Calculated properties

Q: What does LAK on r²SCAN geometries give for an O atom (bonded to 1 In, 1 Ga and 1 Zn; 2.97 Å from the defect) at an O vacancy (charge +2; the missing O was bonded to 2 In and 1 Ga; nearest metals Ga at 1.7 Å, In at 2.5 Å, In at 2.7 Å, Zn at 3.1 Å and In at 3.4 Å) in a-InGaZnO4 at a low density of 4.75 g/cm³ (remark: such values missed their lab check; a learned potential made the glass)?
A: The quadrupole coupling C_Q of ¹⁷O is 4.21 MHz.